First-principles data

Q: What does r2SCAN+rVV10 with the gap of HSE06, with independent particles give for 2H-molybdenum(IV) telluride (space group P63/mmc)?
A: The Im(ñ) of the film at 193 nm is 2.01 and the thin-film refractive index (n) at λ = 193 nm is 1.30.

Q: What does r2SCAN+DMFT at 600 K with a fixed double counting, paramagnetic, with an assumed rate for phonons give for WMn3B4 (space group Pm)?
A: The DMFT resistivity at 600 K is 105 μΩ-cm and the Seebeck coefficient S at T = 600 K from dynamical mean-field theory is 5.5 μV/K.